## initially clean monoclinic ZrO2(-111) with 6.8 O atoms per nm² replaced by S, reaction O(surface) + 1/2 S2(g) → S(surface) + 1/2 O2(g), 1.33 nm² cell
RPBE//r2SCAN+rVV10 results
remark: not checked against measurements
mean reaction energy (from zero up to this coverage): 1.99 eV

## 3R-molybdenum disulphide, As_i, with the pure elements as reservoirs
r2SCAN+rVV10 with HSE06 band edges results
remark: a lower state may be missing; not checked against measurements
formation energy with Fermi level in mid gap: 4.25 eV
most stable charge with Fermi level in mid gap: -1 e

## gas-phase ligand-exchange reaction SiHCl3 + Al(C2H5)3 → SiHCl2CH2CH3 + Al(C2H5)2Cl
PBE0-D3(BJ)//ωB97X-D3(BJ) results
remark: not checked against measurements
activation enthalpy at 298 K (from separated reactants, singlet path): 39.2 kJ/mol

## p(2×2) asymmetric-dimer structure of clean Si(100), SiH4 adsorbed, 1.18 nm² cell
transition-state theory on optB88-vdW//r2SCAN+rVV10 results
remark: not checked against measurements
Arrhenius activation energy of molecular desorption (250 °C): 0.33 eV
log10 of the rate constant of molecular desorption in s⁻¹ (150 °C): 10.8
log10 of the rate constant of molecular desorption in s⁻¹ (250 °C): 11.6
log10 of the rate constant of molecular desorption in s⁻¹ (350 °C): 12.1
log10 of the rate constant of molecular desorption in s⁻¹ (450 °C): 12.4

## reactant complex of the gas-phase oxidative addition RhCp + H2O → RhHCp(OH), triplet
PBE0-D3(BJ)//ωB97X-D3(BJ) results
remark: not checked against measurements
enthalpy at 298 K relative to the separated reactants: -55.1 kJ/mol

## gallium-doped HfO2 in the polar Pca2_1 phase, Ga on 18.8% of cation sites with compensating V_O on 4.69% of O sites, stress-free, one quasi-random Hf26Ga6O61 cell, uniform polarization reversal with oxygen crossing the cation planes, through Pbcm
r2SCAN results
remark: the same calculation in r2SCAN+rVV10 missed its lab check; real films switch at far lower fields
intrinsic coercive field from the path's steepest slope (forward): 18.1 MV/cm
intrinsic coercive field from the path's steepest slope (backward): 20.8 MV/cm

## free-standing Hf0.5Zr0.5O2 slab (parent phase: antipolar orthorhombic Pbca, orientation: (100), cation layers: 6), indexed on a 10.0 × 5.2 × 5.1 Å cell, Hf and Zr in alternate planes, with 3 H2O taken up on each face per 27 Å² cell
one-shot HSE06 on r2SCAN+rVV10 orbitals and geometries results
remark: not checked against measurements; some molecules are loosely bound and turn easily; sensitive to the arrangement of H; the k-mesh can miss a band edge
ionisation energy (face with the higher vacuum level): 8.65 eV
ionisation energy (face with the lower vacuum level): 7.26 eV
electron affinity (face with the higher vacuum level): 2.80 eV
electron affinity (face with the lower vacuum level): 1.42 eV
calculated band gap (counting any surface states): 5.85 eV

## beta-silicon nitride, arsenic–vacancy pair moving on the nitrogen sublattice, path: the lowest for long-range travel along one line, charge +1
r2SCAN results
remark: not checked against measurements
migration barrier: 4.89 eV
migration volume (positive if pressure raises the barrier): 2.3 Å³
slope of the migration barrier with tensile biaxial strain in the (001) plane: -43 meV/%
slope of the migration barrier with tensile strain under uniaxial stress along [100] (minimum over orientations): -155 meV/%
slope of the migration barrier with tensile strain under uniaxial stress along [100] (maximum over orientations): 84 meV/%

## amorphous MgSiO3 network, reaction Si-O + NH3 → Si-NH2 + H-O of one molecule with one Si-O bond, mean over 3 typical bonds
r2SCAN on r2SCAN+rVV10 geometries results
remark: barely checked against measurements; a learned potential made the glass; probably about 0.2 eV too low, to judge by coupled cluster on molecules; the search is unsure in glasses with a metal; at some sites the attacked bond doesn't fully break; includes the molecule's move from another atom, where it may react more easily
activation barrier (from the molecule's lowest state beside the bond): 2.38 eV

## a-SiO2 with a surface OH coverage of 4.1 per nm², bis(ethylcyclopentadienyl)ruthenium adsorbed on a full inhibitor layer of 2,2,6,6-tetramethyl-3,5-heptanedione (enol) (bound by Hthd + OH* → C11H19O2* + H2O; 1.4 per nm²), 1.45 nm² cell, gas at 10 Pa
transition-state theory on HSE06-D3(BJ)//r2SCAN+rVV10 results
remark: not checked against measurements; one patch of a glass that a learned potential made; the reference layer relaxed to a lower form; the slab has a lower form; with estimated vibrations
log10 of the equilibrium fractional coverage by the intact molecule, ignoring reactions (250 °C): -6.5

## nitrogen incorporated in place of oxygen in an amorphous In-Zn-O network (In-to-Zn ratio of 1 to 2), at an O site originally bonded to Zn at 2.02 Å, Zn at 2.04 Å, In at 2.09 Å, In at 2.16 Å, Fermi level at the conduction band minimum, against ½N2 and ½O2
r2SCAN results
remark: a learned potential made the glass; not checked against measurements, and a related check on crystals missed; a single hole may be bound too weakly; one site in one model
formation energy (charge 0): 4.83 eV

## freestanding (100)-oriented nonpolar Pbcn HfO2 thin film with a thickness of 6 cation layers, indexed on a 4.9 × 5.7 × 5.2 Å cell, at -1.5% biaxial strain, bare
r2SCAN+rVV10 results
remark: not checked against measurements
surface energy (mean of both faces, relative to the equally strained crystal): 2.48 J/m²
energy relative to the bulk monoclinic (P21/c) phase without strain: 873.0 meV per cation
energy of the equally strained crystal that it was cut from relative to the bulk monoclinic (P21/c) phase without strain: 129.4 meV per cation
magnitude of the difference between its faces' vacuum levels: 0.00 eV

## amorphous InGaZnO4, O atom (bonded to 2 In and 1 Ga; 3.44 Å from the defect) at interstitial H (charge -1; as H on metal; nearest metals Zn at 1.7 Å, Ga at 1.7 Å, Ga at 3.1 Å, In at 3.4 Å and In at 3.4 Å)
r2SCAN results
remark: not checked against measurements; a learned potential made the glass; usually not the lowest form at this charge; includes a lasting rearrangement of the glass; without the cell's charged background, about 0.2 eV higher per unit of positive charge; with the core hole its sign may differ
initial-state O 1s binding-energy shift (relative to its element's mean in the defect-free film): -0.03 eV
initial-state O 1s binding-energy shift (relative to the same atom without the defect): -0.07 eV

## Hf0.5Zr0.5O2 in the tetragonal P42/nmc phase with 3.12% tellurium substitution on the cation sublattice, stress-free, one quasi-random Zr16Hf15TeO64 cell
LDA results
remark: the same calculation in r2SCAN+rVV10 missed its lab check
energy relative to the polar Pca21 phase: 45.4 meV per formula unit

## bare Ru(0001) vs. amorphous Si3N4, NH2 and NH densities 4.3 and 4.3 nm⁻², initial uptake of bis(2,4-dimethylpentadienyl)ruthenium after the inhibitor acetylacetone (enol) (100 Pa; a full layer wherever it stays), precursor at 10 Pa
transition-state theory on optB88-vdW//r2SCAN+rVV10 (no better than guessing on published processes) results
remark: r2SCAN+rVV10 missed its lab check on sticking probabilities; first steps on ideal surfaces, not a film's selectivity; one patch of a glass that a learned potential made; the limits are for a further step that takes 1 s or no time; the slab has a lower form; this approach missed its lab check on selectivity; uptake on Ru(0001) may be too high
lower limit of log10 of the uptake rate on Ru(0001) over that on Si3N4 (150 °C): 82.0
lower limit of log10 of the uptake rate on Ru(0001) over that on Si3N4 (250 °C): 66.2
lower limit of log10 of the uptake rate on Ru(0001) over that on Si3N4 (350 °C): 55.5
upper limit of log10 of the uptake rate on Ru(0001) over that on Si3N4 (150 °C): 103.4
upper limit of log10 of the uptake rate on Ru(0001) over that on Si3N4 (250 °C): 83.5
upper limit of log10 of the uptake rate on Ru(0001) over that on Si3N4 (350 °C): 70.0

## acetylacetone (enol) adsorbed on bare rutile SnO2(110), coverage 0.78 per nm², intact
rev-vdW-DF2//r2SCAN+rVV10 results
remark: depends on the slab's thickness; at best metastable, as a reacted form is lower in r2SCAN+rVV10
adsorption energy (negative if bound): -1.74 eV